DFT results

Compound  Space group  Theory  Result
Co6B  Pmmn  r²SCAN  ρ 8.57 g/cc; decomposition energy (negative if stable) 31 meV/atom; cohesive energy 4.99 eV/atom; electronic DOS g(E_F) 0.77 per eV per atom
MgB₁₀H₈  No. 15  r²SCAN  ρ 0.89 g/cc; decomposition energy (negative if stable) 94 meV/atom; cohesive energy 4.50 eV/atom